Simulation summary

Formula	Space group	Case	Method	Shortest He-Al interatomic distance [Å]	Shortest He-Ru interatomic distance [Å]	off-centre distance of helium from the closest ideal ruthenium site (vacated) [Å]
RuAl	Pm-3m	He trapped at a vacancy of Al, He next to 7 Al and 7 Ru, one Ru atom moved from its own site to a site of Al	DFT (r2SCAN)	2.52	2.53	0.13